Crystal; Space group; System; Theory; Remark; E_form [eV per atom]
ZnHg3S4; P63mc; -; LDA; doubtful: it includes the strain energy of another functional's geometry; -0.40
In3SeF7; P3m1, No. 156; -; rVV10; -; -2.15
Ir2SbAsTe2; P21, No. 4; -; MACE-MPA-0 (machine-learned potential); -; -0.41
Cu2SnBr6; R-3, No. 148; ultrathin sheet, 1-layer; r2SCAN+D3(BJ); -; -0.68